DFT results

crystal	system	functional	remark	d_max(F-Si) within the adsorbate [Å]
SiF4 adsorbed on Si-terminated IrSi(011) (axes b < a < c) precovered with 15.3 Si per nm²	1.57 nm² surface supercell	rev-vdW-DF2	the layer is metastable	1.58